Computed values

r²SCAN+rVV10//rev-vdW-DF2 gives CNH2(ads) → CNH(ads) + H(ads) on NiAl(110) with mixed Al/Ni termination (remark: not checked against measurements) a reaction energy (each species adsorbed separately) of -0.32 eV.

PBEsol on rescaled r²SCAN geometries predicts that a free-standing 1.15 nm diameter [100] nanowire of RhSi (P213) (38 atoms per repeat, as Rh19Si19) (remark: this method missed its lab check on elements' work functions) has a work function of 4.78 eV.

DFT-r2SCAN gives an In atom (bonded to 6 O; 2.56 Å from the defect) at interstitial H (charge -1; as a hydroxyl; nearest metals In at 2.6 Å, In at 2.7 Å, In at 2.9 Å, Ga at 3.1 Å and In at 3.3 Å) in low-density a-InGaZnO4 model with ρ = 5.53 g·cm⁻³ (remark: such values missed their lab check, which had only other elements; a learned potential made the glass; metals trap two of the electrons, and in HSE06 such forms are almost never as stable as charge +1) a quadrupole coupling C_Q of ¹¹⁵In of -158 MHz and a field-gradient asymmetry η of 0.77.

RPBE ΔSCF on r²SCAN+rVV10 geometries gives a surface Ru atom (bonded to 9 Ru, and to C and Ru of the adsorbate; 0.2 Å above the adsorbate-free surface's top heavy atom; one of 2 alike) beside reacted RuCpEt(CO)2 (split into C8H10ORu (on Ru) and CO (on Ru)) on clean Ru(0001) surface (surface coverage 0.99 nm⁻²) (remark: its lab check passed, but had no case like this; other products may be lower) a core-level Ru 3d5/2 binding energy (from the Fermi level, calibrated to one measured line) of 279.74 eV and a core-level Ru 3d5/2 binding-energy shift (relative to the substrate's own line) of -0.25 eV.